First-principles data

Within RPBE, Ar at the Σ7 (21-30)[0001] symmetric tilt grain boundary in hcp Ru (one solute atom per 0.61 nm²) (remark: only its sign in r2SCAN was checked against measurements; the host has moments that may be an artifact) is found to have an effect of solute on work of separation, per solute atom, Rice-Wang (positive = cohesion-enhancing, negative = embrittling), ground-state solute site on either fracture surface of -6.10 eV.
Within PBEsol, Bi at the Σ13 (510)[001] STGB in bcc Mo (solute coverage of one atom per 0.76 nm²) (remark: only its sign in r2SCAN was checked against measurements) is found to have an effect of solute on work of separation, per solute atom, Rice-Wang (positive = cohesion-enhancing, negative = embrittling), ground-state solute site on either fracture surface of -2.62 eV.
Within RPBE, Cu substituted on the Co site in the B20 CoSi(001)/O-terminated low-quartz SiO2(0001) coincidence interface (1.54 nm² of interface per solute atom, surface cell ratio 8:7, relative rotation 0°, residual SiO2 strain 2.9% / 1.8%) (remark: the same calculation in r2SCAN missed its lab check; an idealized interface, with no sites tried inside the SiO2; the partner has distorted; the host has moments that may be an artifact; the interface was relaxed in a higher electronic state; the fracture surfaces are metastable; the conductor would break within itself first; the bare oxygen-rich face may have a lower form) is found to have a change in Griffith work of interfacial separation per solute atom (Rice-Wang, negative if embrittling), solute on the CoSi fracture surface of -0.19 eV.
Within PBEsol, Ru at the coincidence interface of Ir(111) with Si-terminated 3C-SiC(111) (one solute atom per 0.77 nm², matched at 4:3 surface cells, rotated by 30°, SiC strained by 1.9% and 1.9%) (remark: the same calculation in r2SCAN missed its lab check; an idealized interface, with no sites tried inside the SiC; the conductor would break within itself first; includes a transfer of charge that parted faces wouldn't have) is found to have a change in Griffith work of interfacial separation per solute atom (Rice-Wang, negative if embrittling), solute on the SiC fracture surface of 0.43 eV.
Mg at the Mo/TiN coincidence phase boundary, (110) plane of Mo against the N-terminated (111) plane of TiN (0.98 nm² of interface per solute atom, surface cell ratio 14:13, relative rotation 0.8°, residual TiN strain 0.2% / -2.7%) was studied in r2SCAN (remark: this method missed its lab check; an idealized interface, with no sites tried inside the TiN; the fracture surfaces are metastable), where its change in Griffith work of interfacial separation per solute atom (Rice-Wang, negative if embrittling), solute on the TiN fracture surface equals -2.62 eV and its ΔW_sep/A, solute on the TiN fracture surface equals -0.43 J/m^2.
Al substituting for Si at the coincidence interface of tetragonal MoSi2(110) with Si-terminated 3C-SiC(111) (0.71 nm² of interface per solute atom, surface cell ratio 4:9, relative rotation 0.1°, residual SiC strain -2% / -2.3%) was studied in RPBE (remark: the same calculation in r2SCAN missed its lab check; an idealized interface, with no sites tried inside the SiC), where its change in Griffith work of interfacial separation per solute atom (Rice-Wang, negative if embrittling), solute on the MoSi2 fracture surface equals -0.17 eV.
Mg at the coincidence boundary between Mo (110) and hexagonal wurtzite AlN (000-1) terminated by N (0.84 nm² of interface per solute atom, surface cell ratio 6:5, relative rotation 19.5°, residual AlN strain 1.4% / -0.6%) was studied in RPBE (remark: the same calculation in r2SCAN missed its lab check; an idealized interface, with no sites tried inside the AlN; includes a transfer of charge that parted faces wouldn't have), where its change in Griffith work of interfacial separation per solute atom (Rice-Wang, negative if embrittling), solute on the AlN fracture surface equals -3.29 eV.
Within rev-vdW-DF2, interstitial F at the NiAl(110)/bilayer graphene coincidence interface (one solute atom per 1.04 nm², matched at 9:20 surface cells, rotated by 30°, graphene strained by 0.8% and -1.2%) (remark: the same calculation in r2SCAN missed its lab check; an idealized interface, with no sites tried inside the graphene) is found to have a Rice-Wang strengthening potency per solute atom for solute remaining on graphene after fracture (negative for an embrittler) of 2.64 eV.
Within r2SCAN, Al substituting for Mo at the tetragonal MoSi2(110)/Ta-terminated WC-type TaN(0001) coincidence interface (0.71 nm² of interface per solute atom, surface cell ratio 4:9, relative rotation 0.1°, residual TaN strain 2.8% / 2.5%) (remark: this method missed its lab check; an idealized interface, with no sites tried inside the TaN; the host has moments that may be an artifact; the conductor would break within itself first) is found to have a change in Griffith work of interfacial separation per solute atom (Rice-Wang, negative if embrittling), solute on the MoSi2 fracture surface of -1.08 eV and a ΔW_sep/A, solute on the MoSi2 fracture surface of -0.24 J/m^2.
Within PBEsol, P_Si at the CoSi2(111)/3C-SiC(111) coincidence interface with Si termination on both sides (1.10 nm² of interface per solute atom, surface cell ratio 9:13, relative rotation 13.9°, residual SiC strain 1.5% / 1.5%) (remark: the same calculation in r2SCAN missed its lab check; an idealized interface, with no sites tried inside the SiC) is found to have a change in Griffith work of interfacial separation per solute atom (Rice-Wang, negative if embrittling), solute on the CoSi2 fracture surface of -0.19 eV.
Within r2SCAN, Au at the coincidence-type interphase boundary between (111)-oriented Cu and (0001)-oriented, Ta-terminated trigonal Ta2N (0.72 nm² of interface per solute atom, surface cell ratio 13:9, relative rotation 13.9°, residual Ta2N strain -1.2% / -1.2%) (remark: this method missed its lab check; an idealized interface, with no sites tried inside the Ta2N; the conductor would break within itself first) is found to have a Rice-Wang ΔW_sep per solute, solute retained on the cleaved Cu surface (< 0 embrittling) of -0.48 eV and a Δ(2γ_int), solute on the Cu fracture surface of -0.11 J/m^2.
Within r2SCAN, Os segregant at the coincidence interface between Cu(111) and β-Si3N4(0001) (0.50 nm² of interface per solute atom, surface cell ratio 9:1, relative rotation 0°, residual Si3N4 strain -0.3% / -0.3%) (remark: this method missed its lab check; an idealized interface, with no sites tried inside the Si3N4; the conductor would break within itself first; the fracture surfaces are metastable) is found to have a Rice-Wang ΔW_sep per solute, solute retained on the cleaved Cu surface (< 0 embrittling) of 0.49 eV and a Δ(2γ_int), solute on the Cu fracture surface of 0.16 J/m^2.
the W_Si substitutional defect at the Σ11 (113) symmetric [1-10]-tilt grain boundary in fluorite NiSi2 (solute coverage of one atom per 0.72 nm²) was studied in RPBE (remark: not checked against measurements; the cut leaves faces that lie above the crystal's plain ones), where its solute-induced change in the work of separation per solute atom in the Rice-Wang model, solute staying where cleavage leaves it (negative = embrittling) equals 2.13 eV.
Within r2SCAN, B in fcc Au at the Σ = 11 symmetric tilt boundary, GB plane (113), rotation axis [1-10] (solute coverage of one atom per 0.71 nm²) (remark: only its sign was checked against measurements) is found to have a solute-induced change in the work of separation per solute atom in the Rice-Wang model, solute staying where cleavage leaves it (negative = embrittling) of -0.51 eV and a change in ideal work of separation per area, solute remaining where cleavage leaves it of -0.12 J/m^2.
Within RPBE, Ti on the Sc site at the coincidence interface between Al3Sc(111) and N-terminated TiN(111) (0.87 nm² of interface per solute atom, surface cell ratio 1:4, relative rotation 0°, residual TiN strain -3.4% / -3.4%) (remark: the same calculation in r2SCAN missed its lab check; an idealized interface, with no sites tried inside the TiN; the conductor would break within itself first) is found to have a change in Griffith work of interfacial separation per solute atom (Rice-Wang, negative if embrittling), solute on the Al3Sc fracture surface of -0.19 eV.
Within RPBE, Mo segregant at the N-terminated Cu(111)/TiN(111) coincidence interface (0.66 nm² of interface per solute atom, surface cell ratio 4:3, relative rotation 30°, residual TiN strain -2.4% / -2.4%) (remark: the same calculation in r2SCAN missed its lab check; an idealized interface, with no sites tried inside the TiN; the two sides sheared, so it depends on the coverage) is found to have a change in Griffith work of interfacial separation per solute atom (Rice-Wang, negative if embrittling), solute on the TiN fracture surface of -0.40 eV.
V segregated at the Σ3 (112)[1-10] symmetric tilt grain boundary in fcc Cu (solute coverage of one atom per 0.63 nm²) was studied in PBEsol (remark: only its sign in r2SCAN was checked against measurements), where its solute-induced change in the work of separation per solute atom in the Rice-Wang model, solute staying where cleavage leaves it (negative = embrittling) equals 0.30 eV.
Within r2SCAN, Ag segregant at the N-terminated Mo(110)/WC-type TaN(0001) coincidence interface (1.05 nm² of interface per solute atom, surface cell ratio 15:14, relative rotation 0.4°, residual TaN strain 1.4% / -0.7%) (remark: this method missed its lab check; an idealized interface, with no sites tried inside the TaN; the fracture surfaces are metastable) is found to have a Rice-Wang ΔW_sep per solute, solute retained on the cleaved Mo surface (< 0 embrittling) of -1.85 eV and a Δ(2γ_int), solute on the Mo fracture surface of -0.28 J/m^2.
Sb substituting for Si at the coincidence interface of tetragonal MoSi2(110) with bcc Ta(110) (one solute atom per 1.06 nm², matched at 3:7 surface cells, rotated by 24.7°, Ta strained by 1.4% and -3.1%) was studied in PBEsol (remark: the same calculation in r2SCAN missed its lab check; an idealized interface, with no sites tried inside the Ta; the conductor would break within itself first), where its change in Griffith work of interfacial separation per solute atom (Rice-Wang, negative if embrittling), solute on the MoSi2 fracture surface equals -1.87 eV.
Zn replacing Si at the (131) twin boundary in C54-phase TiSi2 (one solute per 0.73 nm² of boundary, lattice parameters ordered a < b < c) was studied in RPBE (remark: not checked against measurements), where its solute-induced change in the work of separation per solute atom in the Rice-Wang model, solute staying where cleavage leaves it (negative = embrittling) equals -0.07 eV.
Ni segregated at the Σ3 (111)[1-10] symmetric tilt grain boundary in fcc Al (solute coverage of one atom per 0.83 nm²) was studied in RPBE (remark: only its sign in r2SCAN was checked against measurements; may depend on the cell's size), where its solute-induced change in the work of separation per solute atom in the Rice-Wang model, solute staying where cleavage leaves it (negative = embrittling) equals 0.22 eV.
Within PBEsol, Ta-segregated Mo(110)/3C-SiC(111) coincidence interface, Si-terminated (0.84 nm² of interface per solute atom, surface cell ratio 6:5, relative rotation 19.5°, residual SiC strain 2.3% / 0.2%) (remark: the same calculation in r2SCAN missed its lab check; an idealized interface, with no sites tried inside the SiC; includes a transfer of charge that parted faces wouldn't have) is found to have a change in Griffith work of interfacial separation per solute atom (Rice-Wang, negative if embrittling), solute on the SiC fracture surface of 1.94 eV.
Pt impurity at the Σ5 (310)[001] symmetric tilt grain boundary in face-centered cubic Rh (solute coverage of one atom per 0.91 nm²) was studied in PBEsol (remark: only its sign in r2SCAN was checked against measurements), where its solute-induced change in the work of separation per solute atom in the Rice-Wang model, solute staying where cleavage leaves it (negative = embrittling) equals -0.13 eV.
Au at the coincidence interface of Cu(111) with Si-terminated 3C-SiC(111) (one solute atom per 0.72 nm², matched at 13:9 surface cells, rotated by 13.9°, SiC strained by -1.4% and -1.4%) was studied in PBEsol (remark: the same calculation in r2SCAN missed its lab check; an idealized interface, with no sites tried inside the SiC; the conductor would break within itself first; includes a transfer of charge that parted faces wouldn't have), where its change in Griffith work of interfacial separation per solute atom (Rice-Wang, negative if embrittling), solute on the SiC fracture surface equals -0.38 eV.
Ta substituting for Cu at the Σ5 (310)[001] symmetric tilt grain boundary in θ-CuAl2 (one solute atom per 0.91 nm²) was studied in r2SCAN (remark: not checked against measurements; a lower, rearranged form isn't counted; may depend strongly on the coverage), where its effect of solute on work of separation, per solute atom, Rice-Wang (positive = cohesion-enhancing, negative = embrittling), ground-state solute site on either fracture surface equals -0.11 eV, its Δ(2γ_int), solute at its most stable site on either fracture surface equals -0.02 J/m^2 and its E_seg^FS (substitutional in bulk CuAl2 → lowest-energy site on either fracture surface, negative = bound) equals -0.76 eV.
Within PBEsol, H at the coincidence interface of Cu(111) with Mo(110) (one solute atom per 1.11 nm², matched at 10:8 surface cells, rotated by 5.3°, Mo strained by 0.3% and -1.7%) (remark: the same calculation in r2SCAN missed its lab check; an idealized interface, with no sites tried inside the Mo; the conductor would break within itself first) is found to have a Rice-Wang ΔW_sep per solute, solute retained on the cleaved Mo surface (< 0 embrittling) of -0.71 eV.
B substituting for Si at the coincidence interface of tetragonal MoSi2(110) with Ru(0001) (one solute atom per 1.24 nm², matched at 7:19 surface cells, rotated by 4.2°, Ru strained by 1.6% and 1.3%) was studied in PBEsol (remark: the same calculation in r2SCAN missed its lab check; an idealized interface, with no sites tried inside the Ru; the conductor would break within itself first), where its change in Griffith work of interfacial separation per solute atom (Rice-Wang, negative if embrittling), solute on the MoSi2 fracture surface equals 0.49 eV.
WC-type TaN with C substituted on N sites at the (11-21) twin boundary (solute coverage of one atom per 0.66 nm²) was studied in PBEsol (remark: not checked against measurements), where its effect of solute on work of separation, per solute atom, Rice-Wang (positive = cohesion-enhancing, negative = embrittling), ground-state solute site on either fracture surface equals -0.26 eV.
Within RPBE, substitutional S on an Mo site at the coincidence interface between tetragonal MoSi2(110) and O-terminated α-quartz SiO2(0001) (1.59 nm² of interface per solute atom, surface cell ratio 9:7, relative rotation 19°, residual SiO2 strain 4.4% / 4%) (remark: the same calculation in r2SCAN missed its lab check; an idealized interface, with no sites tried inside the SiO2; the partner has distorted; the conductor would break within itself first; the fracture surfaces are metastable; the bare oxygen-rich face may have a lower form) is found to have a change in Griffith work of interfacial separation per solute atom (Rice-Wang, negative if embrittling), solute on the MoSi2 fracture surface of -0.95 eV.
Within RPBE, Mn substituting for Al at the Σ9 (221)[1-10] symmetric tilt grain boundary in CsCl-type NiAl (one solute atom per 0.74 nm²) (remark: not checked against measurements; the cut leaves faces that lie above the crystal's plain ones) is found to have an effect of solute on work of separation, per solute atom, Rice-Wang (positive = cohesion-enhancing, negative = embrittling), ground-state solute site on either fracture surface of -0.02 eV.
Ti at the coincidence interface of Ru(0001) with O-terminated α-quartz SiO2(0001) (one solute atom per 0.82 nm², matched at 13:4 surface cells, rotated by 13.9°, SiO2 strained by -0.9% and -0.9%) was studied in PBEsol (remark: the same calculation in r2SCAN missed its lab check; an idealized interface, with no sites tried inside the SiO2; the fracture surfaces are metastable; the bare oxygen-rich face may have a lower form), where its Rice-Wang ΔW_sep per solute, solute retained on the cleaved Ru surface (< 0 embrittling) equals 2.53 eV.
Within r2SCAN, Ti replacing Si at the Σ5 (310) symmetric tilt boundary about [001] in fluorite-structured CoSi2 (solute coverage of one atom per 0.89 nm²) (remark: not checked against measurements; the host has moments that may be an artifact; the fracture surfaces are metastable) is found to have a solute-induced change in the work of separation per solute atom in the Rice-Wang model, solute staying where cleavage leaves it (negative = embrittling) of 0.48 eV, a change in ideal work of separation per area, solute remaining where cleavage leaves it of 0.09 J/m^2 and an E_seg^FS (substitutional in bulk CoSi2 → as-cleaved surface site, negative = bound) of -0.91 eV.